First-principles data

GaAl₇P₈ (P-42m) by HSE => theoretical largest energy gap near the Fermi level 2.287 eV, theoretical highest occupied to lowest unoccupied eigenvalue gap 2.287 eV
Mg2GeO4 (Fd-3m), Cd substituting for Mg, 1 in 16 by HSE => theoretical largest energy gap near the Fermi level 4.674 eV, theoretical highest occupied to lowest unoccupied eigenvalue gap 4.674 eV; vs observed: Mg2GeO4 (spinel, Fd-3m): optical gap = 5.1 eV (film, spectroscopic ellipsometry)
cubic aluminium phosphide, palladium incorporated on the aluminum sublattice, 1/27 substitution by DD-r2SCANH (remark: doubtful) => theoretical largest energy gap near the Fermi level 0.995 eV, theoretical highest occupied to lowest unoccupied eigenvalue gap 0.995 eV, net μ_spin per cell 3 μB, largest atomic spin magnetic moment 0.829 μB; vs observed: undoped AlP (zincblende, F-43m): band gap = 2.45 eV (298 K, indirect)
Cd₃Hg₄Te₇ (Cm), antimony incorporated on the mercury sublattice (site 2 of 4), 1/8 substitution by HSE => theoretical largest energy gap near the Fermi level 0.672 eV, theoretical highest occupied to lowest unoccupied eigenvalue gap 0.000 eV
β-tin tetraborate, aluminum incorporated on the boron sublattice (site 1 of 2), 1/16 substitution by DD-r2SCANH => theoretical largest energy gap near the Fermi level 5.798 eV, theoretical highest occupied to lowest unoccupied eigenvalue gap 5.798 eV
Pb₅Sn₂S₅Se₂ (Cm), neutral sulfur vacancy (site 5 of 5), 42-atom supercell by HISS+SOC => theoretical largest energy gap near the Fermi level 0.376 eV, theoretical highest occupied to lowest unoccupied eigenvalue gap 0.376 eV
Ba₄B₂N₄O (Cmce), germanium incorporated on the boron sublattice, 1/8 substitution by optPBE-vdW (remark: doubtful) => theoretical largest energy gap near the Fermi level 1.047 eV
Ag₅InF₈ (I-4) by HSEsol => theoretical largest energy gap near the Fermi level 1.733 eV, theoretical highest occupied to lowest unoccupied eigenvalue gap 1.733 eV
ZrMoO₅ (C2/c), nitrogen incorporated on the oxygen sublattice (site 2 of 3), 5% N-doped by SCAN0 (remark: doubtful) => theoretical largest energy gap near the Fermi level 3.818 eV
MgBiO₃ (R3), calcium incorporated on the magnesium sublattice (site 1 of 2), 1/8 substitution by HISS => theoretical largest energy gap near the Fermi level 2.584 eV, theoretical highest occupied to lowest unoccupied eigenvalue gap 2.584 eV
Zn3Al2S5Se (R3), neutral Se-on-S antisite (site 1 of 3), 33-atom cell by HSE => theoretical largest energy gap near the Fermi level 3.505 eV, theoretical highest occupied to lowest unoccupied eigenvalue gap 3.505 eV
potassium dichloroiodate(I) (R-3m), neutral interstitial iodine, 28-atom supercell by r2SCAN+rVV10 => theoretical largest energy gap near the Fermi level 0.853 eV, theoretical highest occupied to lowest unoccupied eigenvalue gap 0.853 eV